Computed values

Formula, Case, Theory, Remark, Result
an isolated pair of neutral Al and Pt atoms, "lowest electronic state found, relative to the separate atoms", scalar-relativistic LDA, not checked against measurements, energy relative to the separated atoms at R = 0.25 Å 9494.5 eV; energy relative to the separated atoms at R = 0.3 Å 6069.1 eV; energy relative to the separated atoms at R = 0.35 Å 4077.9 eV; energy relative to the separated atoms at R = 0.4 Å 2842.5 eV; energy relative to the separated atoms at R = 0.45 Å 2024.3 eV; energy relative to the separated atoms at R = 0.5 Å 1464.6 eV
aqueous reaction H3PO4 + Zn(OH)(OSn(OH)3)(H2O)2 → Zn(OH)(OP(O)(OH)2)(H2O)2 + Sn(OH)4, "undissociated solutes at 1 mol L⁻¹ in pure water, no explicit solvent molecules", r²SCAN-D4/SMD//B3LYP-D4, checked against only a few measurements, free energy of reaction ΔG_r (T = 25 °C) -68.8 kJ/mol